Computed values

BaYS<sub>2</sub> (Fd-3m, cubic) / DFT-r2SCAN / magnetization M 0.00 μB per atom
YCoC<sub>2</sub> (Amm2, orthorhombic) / DFT-r2SCAN / magnetization M 0.00 μB per atom